Calculated properties

Q: What does r²SCAN+rVV10 and r²SCAN give for SnBSe3 (P1) (remark: signs depend on the cell's orientation)?
A: The piezoelectric matrix element e21 (stress-charge form) is 0.17 C/m2, the piezoelectric matrix element e22 (stress-charge form) is 0.47 C/m2, the piezoelectric matrix element e23 (stress-charge form) is 0.22 C/m2, the piezoelectric matrix element e24 (stress-charge form) is -0.03 C/m2, the piezoelectric matrix element e25 (stress-charge form) is 0.04 C/m2 and the piezoelectric matrix element e26 (stress-charge form) is -0.06 C/m2.

Task: estimate the r2SCAN result for Y2Mo3O12 (Pba2) (remark: signs depend on the cell's orientation).
Answer: piezoelectric matrix element e15 (stress-charge form) -0.16 C/m2, piezoelectric matrix element e24 (stress-charge form) 0.17 C/m2, piezoelectric matrix element e31 (stress-charge form) -0.09 C/m2, piezoelectric matrix element e32 (stress-charge form) -0.02 C/m2 and piezoelectric matrix element e33 (stress-charge form) -0.05 C/m2

Task: estimate the r²SCAN+U and HSE06 result for the calcium silver iron fluoride CaAgFeF6 (P4_2nm, tetragonal) (remark: signs depend on the cell's orientation).
Answer: piezoelectric matrix element e15 (stress-charge form) -0.01 C/m2, piezoelectric matrix element e31 (stress-charge form) -0.05 C/m2 and piezoelectric matrix element e33 (stress-charge form) 0.11 C/m2

Task: estimate the r²SCAN+rVV10 and r²SCAN result for BaTaNbS6 (P3) (remark: signs depend on the cell's orientation).
Answer: piezoelectric matrix element e11 (stress-charge form) -0.23 C/m2, piezoelectric matrix element e14 (stress-charge form) -0.02 C/m2, piezoelectric matrix element e15 (stress-charge form) 0.17 C/m2, piezoelectric matrix element e22 (stress-charge form) -0.01 C/m2, piezoelectric matrix element e31 (stress-charge form) -0.66 C/m2 and piezoelectric matrix element e33 (stress-charge form) -0.72 C/m2

Q: What does r²SCAN and HSE06 give for Li2MnSnS4 (Pna21) (remark: signs depend on the cell's orientation)?
A: The piezoelectric matrix element e15 (stress-charge form) is 0.13 C/m2, the piezoelectric matrix element e24 (stress-charge form) is 0.12 C/m2, the piezoelectric matrix element e31 (stress-charge form) is 0.17 C/m2, the piezoelectric matrix element e32 (stress-charge form) is 0.17 C/m2 and the piezoelectric matrix element e33 (stress-charge form) is -0.32 C/m2.

Q: What does r²SCAN+U and HSE06 give for Mg3FeSi2O8 (Pmc2_1, orthorhombic) (remark: signs depend on the cell's orientation)?
A: The piezoelectric matrix element e15 (stress-charge form) is -0.14 C/m2, the piezoelectric matrix element e24 (stress-charge form) is 0.00 C/m2, the piezoelectric matrix element e31 (stress-charge form) is 0.01 C/m2, the piezoelectric matrix element e32 (stress-charge form) is 0.00 C/m2 and the piezoelectric matrix element e33 (stress-charge form) is -0.10 C/m2.

Q: What does r²SCAN+rVV10 and r²SCAN give for Ba4GeP4 (P-43n) (remark: signs depend on the cell's orientation)?
A: The piezoelectric matrix element e14 (stress-charge form) is 0.09 C/m2.

Q: What does r2SCAN give for Nd3Sb5O12 (I-43m, cubic) (remark: signs depend on the cell's orientation)?
A: The piezoelectric matrix element e14 (stress-charge form) is 0.26 C/m2.

Task: estimate the r2SCAN result for Ga3SiCN3 (Pm) (remark: signs depend on the cell's orientation).
Answer: piezoelectric matrix element e11 (stress-charge form) 0.70 C/m2, piezoelectric matrix element e12 (stress-charge form) -0.32 C/m2, piezoelectric matrix element e13 (stress-charge form) -0.35 C/m2, piezoelectric matrix element e15 (stress-charge form) -0.03 C/m2, piezoelectric matrix element e24 (stress-charge form) -0.12 C/m2 and piezoelectric matrix element e26 (stress-charge form) -0.20 C/m2

Q: What does r2SCAN give for Y3CuGeSe7 (P63) (remark: signs depend on the cell's orientation)?
A: The piezoelectric matrix element e14 (stress-charge form) is -0.08 C/m2, the piezoelectric matrix element e15 (stress-charge form) is -0.29 C/m2, the piezoelectric matrix element e31 (stress-charge form) is -0.30 C/m2 and the piezoelectric matrix element e33 (stress-charge form) is 1.52 C/m2.

Q: What does r²SCAN+rVV10 and r²SCAN give for chalcopyrite In0.5Al0.5As (remark: signs depend on the cell's orientation)?
A: The piezoelectric matrix element e14 (stress-charge form) is -0.02 C/m2 and the piezoelectric matrix element e36 (stress-charge form) is -0.04 C/m2.

Q: What does r2SCAN give for Sr2Si5N8 (Pmn21) (remark: signs depend on the cell's orientation)?
A: The piezoelectric matrix element e15 (stress-charge form) is 0.15 C/m2, the piezoelectric matrix element e24 (stress-charge form) is 0.11 C/m2, the piezoelectric matrix element e31 (stress-charge form) is 0.07 C/m2, the piezoelectric matrix element e32 (stress-charge form) is -0.05 C/m2 and the piezoelectric matrix element e33 (stress-charge form) is -0.04 C/m2.